At the r²SCAN level, monolayer CuInP2S6 in the CuInP2S6-type structure (εxx = εyy = -4%, relaxed from a polar configuration, dipole along +z) (remark: the same calculation in r2SCAN+rVV10 missed its lab check) shows a height of the mobile cation above the layer's middle of 1.384 Å.